Simulation summary

## ordered Si0.5Ge0.5 in Pmm2, (001)-plane biaxial strain: +1.5%
GFN1-xTB (tight binding) results
remark: doubtful: the gap is so narrow that the bands may be inverted
harmonic mean of the directional hole effective masses: 0.165 m_0

## MgAlSe2I in P2/m
GGA-PBEsol results
remark: doubtful
harmonic mean of the directional hole effective masses: 0.708 m_0

## KNaSbNbO6 in F-43m, (110)-plane biaxial strain: -1.5%
mBJ results
remark: doubtful
harmonic mean of the directional hole effective masses: 1.775 m_0

## ordered Ga0.5Al0.5N in P3m1, +2% strain along the [0001] axis, no transverse cell relaxation
GGA-PBEsol results
harmonic mean of the directional hole effective masses: 0.584 m_0
total energy per atom referenced to zero strain: 4.947 meV atom⁻¹
longitudinal stress in uniaxial tension (+) or compression (−): 7.395 GPa

## InAl2Sb3 in P1
GGA-PBE results
remark: doubtful: it relaxed to a cell whose proportions differ from the given one's by over 8%
harmonic mean of the directional hole effective masses: 0.092 m_0

## tetragonal LaOCl in P4/nmm
PBEsol+D3(BJ) results
remark: doubtful
harmonic mean of the directional hole effective masses: 1.008 m_0

## cubic WO3
r2SCAN meta-GGA results
remark: doubtful
harmonic mean of the directional hole effective masses: 1.650 m_0

## Pb2ZrTiO6 in I4mm, +1.5% uniaxial strain parallel to [001]
GGA-PBE results
harmonic mean of the directional hole effective masses: 0.562 m_0
total energy per atom referenced to zero strain: -0.039 meV atom⁻¹
longitudinal stress in uniaxial tension (+) or compression (−): 0.162 GPa